Task: estimate the transition-state theory on optB88-vdW//r2SCAN+rVV10 (no better than guessing on published processes) result for the initial uptake of (tert-butylimido)tris(dimethylamido)tantalum after the inhibitor (dimethylamino)trimethylsilane (100 Pa; a full layer wherever it stays) on bare W(110) versus amorphous Si3N4 with 4.3 NH2 and 4.3 NH per nm² (precursor at 10 Pa) (remark: r2SCAN+rVV10 missed its lab check on sticking probabilities; first steps on ideal surfaces, not a film's selectivity; one patch of a glass that a learned potential made; the slab has a lower form; this approach missed its lab check on selectivity; uptake on W(110) is rough).
Answer: log10 of the relative uptake rate on W(110) versus Si3N4 at 150 °C -16.4, log10 of the relative uptake rate on W(110) versus Si3N4 at 250 °C -14.5 and log10 of the relative uptake rate on W(110) versus Si3N4 at 350 °C -12.6